## Ge2AsP, sheet
r2SCAN results
remark: doubtful: it includes the strain energy of another functional's geometry
E_mix (reference: GeP and GeAs sheets of the same type): 3.314 meV atom⁻¹